cubic silver zinc iodide (Fd-3m, no. 227) was studied in r2SCAN+rVV10, where its bulk modulus B equals 38 GPa.
tetragonal KCu3AuTe2 (P4/nmm, no. 129) was studied in r²SCAN, where its lowest principal value of ρe-ph at 300 K from the r2SCAN functional equals 32.11 uOhm cm, its resistivity anisotropy ρ_max/ρ_min (r2SCAN) equals 54.17, its phonon-limited resistivity at 77 K from the Ziman formula (r2SCAN) equals 10.58 uOhm cm, its r2SCAN phonon-limited TCR at 300 K equals 0.341 % per K, its electron transport lifetime τtr at 300 K (Drude model, r2SCAN) equals 9.7 fs and its plasma energy ħω_p (r2SCAN) equals 3.26 eV.
Within r²SCAN, YRuGeH (P4/nmm) is found to have a root-mean-square band velocity at EF of 3.46 10⁵ m/s and an intermediate-to-minimum plasma frequency ratio of 1.9.
Within r2SCAN, from the optical spectrum, monoclinic Bi4Sc2In6Ga4O21 (Cm, no. 8) is found to have a conduction-electron plasma energy of 3.97 eV.